Simulation summary

rhombohedral B2PSb (R3m) (+1% [11-20] uniaxial strain) was studied in DFT (r2SCAN), where its avg. transverse strain ε_T equals -0.136 %.
orthorhombic LaAuAl (Imm2) was studied in DFT (r2SCAN), where its V/N equals 23.7 Å3/atom.
Within r2SCAN+D4, rhombohedral ordered AlP0.875As0.125 (R3m) (remark: doubtful: it includes the strain energy of another functional's geometry) is found to have a ΔH_f of -0.72 eV per atom.
Li5NBr2 (Immm) was studied in DFT-LDA (remark: without LO-TO splitting), where its highest-frequency Γ mode without LO–TO splitting equals 696 cm-1.
tetragonal Mg2LaZn2 (I4/mmm) (-1% isotropic strain within the (110) plane) was studied in hybrid DFT (HSE06), where its density of states within about 0.2 eV of the Fermi energy equals 0.637 states/eV per atom, its strain energy E_s equals 1.545 meV/atom and its mean in-plane stress σ_∥ (positive = tensile) equals -1.105 GPa.
tetragonal Pt2AgAu5 (I4/mmm) was studied in PET-OMAD-S (machine-learned potential), where its bulk modulus equals 179 GPa.
Zr4VCr3Ge4 (C2/m) was studied in SevenNet-0 (machine-learned potential), where its bulk modulus equals 155 GPa.
monoclinic BaSr2Pd6Sn3 (C2/m) was studied in PET-MAD-S 1.6 (machine-learned potential), where its aggregate shear-wave velocity V_S equals 1.858 km s⁻¹ and its θ_D from elastic constants equals 212.5 K.
trigonal MgBe5S2Te4 (P3m1) (+1.5% [0001] uniaxial strain) was studied in PBEsol+D3(BJ), where its strain energy E_s equals 1.847 meV/atom and its stress along the uniaxial loading direction (positive for tension) equals 1.996 GPa.
Within DFT (PBEsol), hexagonal ordered ScSe0.5S0.5 (P6_3/mmc) (remark: without LO-TO splitting) is found to have a highest-frequency Γ mode without LO–TO splitting of 370 cm-1.
Within hybrid DFT (HSE06), rhombohedral Sr2OS (R-3m) (keeping the Ba2OS lattice) is found to have a calculated smallest direct gap of 3.224 eV.
Within MACE-MPA-0 (machine-learned potential), rhombohedral MoNi4 (R-3m) (remark: without LO-TO splitting) is found to have a highest-frequency Γ mode without LO–TO splitting of 252 cm-1.